Calculated properties

Formula; Symmetry; Method; Formation energy per atom [eV per atom]
Lu2MoO5; P-1; r2SCAN; -3.22